Simulation summary

CaCdCu4O6 [Pmm2, orthorhombic] / SCAN (remark: doubtful: it includes the strain energy of another functional's geometry) / formation energy referenced to the Pmmn phases of CaCu2O3 and CdCu2O3 1.422 meV per atom